DFT results

- Al6Re (Cmcm), rhenium-on-aluminum antisite defect, site of multiplicity 8 and site symmetry m..: r²SCAN relaxation volume V_rel calculated with a supercell of 112 lattice sites -2.6 Å³
- 4H-SiC, aluminum dopant on a carbon site, ground-state structure at each charge state q: HSE (remark: the same atoms are lower as another defect; not checked against measurements) defect relaxation volume for q = 0 18.2 Å³, biaxial strain coefficient of the formation energy, (001) plane, tensile strain positive, charge state q = 0 -419 meV/%, lowest slope of formation energy vs. tensile strain among defect orientations, uniaxial stress along [100], charge 0 -222 meV/%, maximum ∂E_form/∂ε over orientations, uniaxial tension along [100] with lateral relaxation, charge state 0 -138 meV/%
- Al3Ir (P63/mmc), iridium-on-aluminum antisite defect, Al site, Wyckoff position 4f: r²SCAN (remark: the lattice has imaginary phonons in one or more functionals) relaxation volume V_rel calculated with a supercell of 192 lattice sites 0.6 Å³, d_min(defect–Al) 2.53 Å
- LiAl (Fd-3m), interstitial Al, Al-Li dumbbell on Li's site, oriented about ⟨10-1⟩: r²SCAN relaxation volume V_rel calculated with a supercell of 108 lattice sites 29.7 Å³
- α-Al2O3, cadmium dopant on an aluminum site, ground-state structure at each charge state q: HSEsol (remark: not checked against measurements) defect relaxation volume for q = 0 10.5 Å³
- wurtzite GaN, antimony dopant on a nitrogen site, ground-state structure at each charge state q: HSE (remark: not checked against measurements) relaxation volume ΔV_rel of the +1 charge state, Fermi energy at the valence band edge 23.5 Å³, ΔV_rel (q = +1, EF = EC) 29.6 Å³, dΔE_f/dε for (001) in-plane biaxial strain (positive in tension), q = +1, εF = 0 at the VBM -419 meV/%, minimum ∂E_form/∂ε over orientations, uniaxial tension along [100] with lateral relaxation, charge state +1, Fermi level at Ev -183 meV/%, max ∂E_form/∂ε for [100] uniaxial stress, tension positive, maximum taken over orientations, charge state q = +1, εF = VBM -122 meV/%
- Rh (Fm-3m), interstitial C: r²SCAN relaxation volume V_rel calculated with a supercell of 216 lattice sites 8.6 Å³, d_min(defect–Rh) 2.00 Å, QTAIM charge of the C defect atom -0.59 e
- low quartz (SiO2), oxygen vacancy paired with a magnesium dopant on a silicon site, ground-state structure at each charge state q: DD-r2SCAN (remark: not checked against measurements) relaxation volume ΔV_rel of the -2 charge state, Fermi energy at the valence band edge 11.9 Å³, ΔV_rel (q = -2, EF = EC) -29.4 Å³, dΔE_f/dε for (001) in-plane biaxial strain (positive in tension), q = -2, εF = 0 at the VBM -58 meV/%, minimum ∂E_form/∂ε over orientations, uniaxial tension along [100] with lateral relaxation, charge state -2, Fermi level at Ev -40 meV/%, max ∂E_form/∂ε for [100] uniaxial stress, tension positive, maximum taken over orientations, charge state q = -2, εF = VBM -7 meV/%
- ordered Hf0.5Zr0.5O2 (Pc), arsenic interstitial, ordered alloy, lowest-energy configuration along the migration path: HSE (remark: a rival form or path lies close; not checked against measurements) relaxation volume ΔV_rel of the -1 charge state, Fermi energy at the valence band edge 22.8 Å³, ΔV_rel (q = -1, EF = EC) 21.0 Å³
- rutile GeO2, aluminum dopant on a germanium site, ground-state structure at each charge state q: r²SCAN (remark: not checked against measurements) relaxation volume ΔV_rel of the -1 charge state, Fermi energy at the valence band edge -0.1 Å³, ΔV_rel (q = -1, EF = EC) -8.4 Å³, dΔE_f/dε for (001) in-plane biaxial strain (positive in tension), q = -1, εF = 0 at the VBM -3 meV/%, formation energy change per unit tensile strain under [100] uniaxial stress, q = -1, EF at the valence band maximum -1 meV/%
- HfO2 (Pca21), oxygen vacancy paired with an aluminum dopant on a hafnium site, ground-state structure at each charge state q: HSE (remark: not checked against measurements) relaxation volume ΔV_rel of the -1 charge state, Fermi energy at the valence band edge -6.0 Å³, ΔV_rel (q = -1, EF = EC) -7.4 Å³, dΔE_f/dε for (001) in-plane biaxial strain (positive in tension), q = -1, εF = 0 at the VBM 83 meV/%, formation energy change per unit tensile strain under [100] uniaxial stress, q = -1, EF at the valence band maximum 20 meV/%
- Ag (Fm-3m), substitutional fluorine dopant: r²SCAN relaxation volume V_rel calculated with a supercell of 216 lattice sites -3.3 Å³, d_min(defect–Ag) 2.61 Å, off-center displacement of the F defect atom 0.45 Å, QTAIM charge of the F defect atom -0.76 e
- zinc-blende GaAs (F-43m), interstitial Li, in the lowest form on its migration path: HSE (remark: a rival form or path lies close; the same calculation in r2SCAN missed its lab check) relaxation volume ΔV_rel of the +1 charge state, Fermi energy at the valence band edge 9.1 Å³, ΔV_rel (q = +1, EF = EC) 27.9 Å³
- InGaZnO4 (P2/m), beryllium interstitial, ordered cations, minimum-energy point on the diffusion path: HSE (remark: a rival form or path lies close; not checked against measurements) relaxation volume ΔV_rel of the +2 charge state, Fermi energy at the valence band edge 11.1 Å³, ΔV_rel (q = +2, EF = EC) 18.5 Å³
- TiAlN2 (I41/amd), O trapped at a vacancy of N, O next to 3 Al and 3 Ti: r²SCAN (remark: rough, from a coarse k-mesh) Ω_rel 0.5 Å³
- theta-CuAl2 (I4/mcm), In on Cu's site: RPBE (remark: not checked against measurements) Ω_rel 18.8 Å³, slope of the defect formation energy versus biaxial strain in the (001) plane (tensile positive) -112 meV/%, strain derivative of the defect formation energy under uniaxial tension along [100] -36 meV/%
- wurtzite AlN (P63mc), As on N's site next to a vacancy of N, in the lowest form on its migration path: HSE (remark: a rival form or path lies close; not checked against measurements) relaxation volume ΔV_rel of the +1 charge state, Fermi energy at the valence band edge 15.8 Å³, ΔV_rel (q = +1, EF = EC) 22.8 Å³
- Al3Nb (I4/mmm), aluminum vacancy, Al site (2b) in the TiAl3-type structure: r²SCAN relaxation volume V_rel calculated with a supercell of 256 lattice sites -2.2 Å³, distance from the vacancy to the nearest Nb atom 2.76 Å
- diamond cubic Si (Fd-3m), sodium interstitial paired with a substitutional aluminum dopant, ground-state structure at each charge state q: r²SCAN defect relaxation volume for q = 0 19.1 Å³, biaxial strain coefficient of the formation energy, (001) plane, tensile strain positive, charge state q = 0 -146 meV/%, lowest slope of formation energy vs. tensile strain among defect orientations, uniaxial stress along [110], charge 0 -73 meV/%, maximum ∂E_form/∂ε over orientations, uniaxial tension along [110] with lateral relaxation, charge state 0 -64 meV/%
- hcp Ru (P63/mmc), Sn on Ru's site: RPBE (remark: the same calculation in PBEsol missed its lab check) Ω_rel 6.4 Å³, slope of the defect formation energy versus biaxial strain in the (001) plane (tensile positive) -126 meV/%, strain derivative of the defect formation energy under uniaxial tension along [100] -47 meV/%
- body-centered cubic Mo, substitutional antimony dopant: r²SCAN (remark: the same calculation in PBEsol missed its lab check) Ω_rel 3.7 Å³, slope of the defect formation energy versus biaxial strain in the (110) plane (tensile positive) -69 meV/%, strain derivative of the defect formation energy under uniaxial tension along [100] -32 meV/%
- cubic diamond (C), vanadium interstitial, in the most stable geometry along its diffusion pathway: r²SCAN (remark: a rival form or path lies close; this method missed its lab check) defect relaxation volume for q = 0 19.1 Å³
- diamond-cubic Ge, substitutional oxygen dopant, ground-state structure at each charge state q: HSE relaxation volume ΔV_rel of the -2 charge state, Fermi energy at the valence band edge -8.0 Å³, ΔV_rel (q = -2, EF = EC) -24.4 Å³, (dE_f/dε_∥)_min over orientations, (001) biaxial strain, tension positive, q = -2, EF = E_VBM -4 meV/%, maximum dE_f/dε over defect orientations for biaxial tensile strain in the (001) plane, q = -2, EF at the VBM 149 meV/%, minimum ∂E_form/∂ε over orientations, uniaxial tension along [110] with lateral relaxation, charge state -2, Fermi level at Ev -4 meV/%, max ∂E_form/∂ε for [110] uniaxial stress, tension positive, maximum taken over orientations, charge state q = -2, εF = VBM 149 meV/%
- Nb (Im-3m), substitutional boron dopant: r²SCAN relaxation volume V_rel calculated with a supercell of 216 lattice sites -11.6 Å³, d_min(defect–Nb) 2.51 Å, off-center displacement of the B defect atom 0.34 Å, QTAIM charge of the B defect atom -1.25 e